Simulation summary

When Mo2IrPt5 (Amm2) is calculated with PBEsol, the mean density of states in a window of roughly ±0.4 eV centred on E_F is 0.916 states/eV per atom.

We ran LDA on CaRhSiN (No. 129) and found that its mean density of states in a window of roughly ±0.4 eV centred on E_F is 0.181 states/eV per atom.

When TaWS₄ (No. 160) ((2+2) SL) is calculated with r2SCAN+D3(BJ), the mean density of states in a window of roughly ±0.4 eV centred on E_F is 0.319 states/eV per atom.

We ran WC on TiVB₂ (No. 26) ((1+1) SL) and found that its mean density of states in a window of roughly ±0.4 eV centred on E_F is 0.434 states/eV per atom.

When Fe₂CoPdNi₄ (No. 123) ((1+1) SL) is calculated with PBEsol, the mean density of states in a window of roughly ±0.4 eV centred on E_F is 0.854 states/eV per atom, the spin polarisation near the Fermi level is -57.29 %, the largest local magnetic moment (spin contribution) is 2.845 Bohr magnetons, the magnetocrystalline anisotropy per atom (positive favours an easy axis over an easy plane) is 0.025 meV per atom, the uniaxial magnetocrystalline anisotropy constant K_u (positive for easy axis) is 0.357 MJ/m³ and the orbital contribution to the magnetic moment of the most magnetic element is 0.057 Bohr magnetons.

When IrSn₂ (No. 225) is calculated with mBEEF, the mean density of states in a window of roughly ±0.4 eV centred on E_F is 0.404 states/eV per atom.

We ran WC on IrCo4 (I4/m) and found that its mean density of states in a window of roughly ±0.4 eV centred on E_F is 1.573 states/eV per atom, its spin polarisation near the Fermi level is -9.80 % and its largest local magnetic moment (spin contribution) is 1.185 Bohr magnetons.

When Hf2RuRh (P4/mmm) (4 + 4 superlattice) is calculated with MS-PBEl (remark: doubtful: the cells may differ in a second way, such as a distortion that only some of them made, so their differences needn't come from the stated change), the mean density of states in a window of roughly ±0.4 eV centred on E_F is 0.549 states/eV per atom.

We ran r²SCAN on Cu₅Au₅Sn₂ (No. 3) ((1+1) SL) and found that its mean density of states in a window of roughly ±0.4 eV centred on E_F is 0.278 states/eV per atom.

We ran HSE06 on Sc₄Ru₂LiCu (No. 123) ((1+1) SL) and found that its mean density of states in a window of roughly ±0.4 eV centred on E_F is 0.497 states/eV per atom.

We ran PBEsol on MgAuB₄ (No. 191) ((1+1) SL) and found that its mean density of states in a window of roughly ±0.4 eV centred on E_F is 0.285 states/eV per atom.

When B2 RhAl is calculated with r²SCAN, the mean density of states in a window of roughly ±0.4 eV centred on E_F is 0.320 states/eV per atom.

We ran PBEsol on MoWIrCo (P4/mmm) (2 + 2 superlattice) and found that its mean density of states in a window of roughly ±0.4 eV centred on E_F is 0.656 states/eV per atom.

When LaPtGe2 (Cmcm) is calculated with r²SCAN, the mean density of states in a window of roughly ±0.4 eV centred on E_F is 0.355 states/eV per atom.

When ZrGe₂ (No. 70) is calculated with r²SCAN, the mean density of states in a window of roughly ±0.4 eV centred on E_F is 0.331 states/eV per atom.

We ran PBEsol on VCoIrSi₃ (No. 160) ((2+2) SL) and found that its mean density of states in a window of roughly ±0.4 eV centred on E_F is 0.439 states/eV per atom.

When Ti2HfTaC2N2 (Cm) (1 + 1 superlattice) is calculated with HSE06, the mean density of states in a window of roughly ±0.4 eV centred on E_F is 0.287 states/eV per atom.

We ran HSE06 on MgCoPtSi₂ (No. 38) ((2+2) SL) and found that its mean density of states in a window of roughly ±0.4 eV centred on E_F is 0.262 states/eV per atom.

We ran r²SCAN on Nb5V5Pd2 (Pmmm) (1 + 1 superlattice) and found that its mean density of states in a window of roughly ±0.4 eV centred on E_F is 1.118 states/eV per atom.

When HfZrCSe (No. 187) is calculated with N12, the mean density of states in a window of roughly ±0.4 eV centred on E_F is 0.208 states/eV per atom.

When HfInN₂ (No. 123) ((3+3) SL) is calculated with AM05, the mean density of states in a window of roughly ±0.4 eV centred on E_F is 0.184 states/eV per atom.

When SrPt2GeSi (P4/nmm) is calculated with vdW-DF-cx (remark: doubtful: the cells may differ in a second way, such as a distortion that only some of them made, so their differences needn't come from the stated change), the mean density of states in a window of roughly ±0.4 eV centred on E_F is 0.483 states/eV per atom.

When β-Ti₃Au (No. 223) is calculated with PBEsol, the mean density of states in a window of roughly ±0.4 eV centred on E_F is 1.068 states/eV per atom.

We ran r2SCAN+SOC on Pt₁₀SnPb (No. 47) ((1+1) SL) and found that its mean density of states in a window of roughly ±0.4 eV centred on E_F is 0.750 states/eV per atom.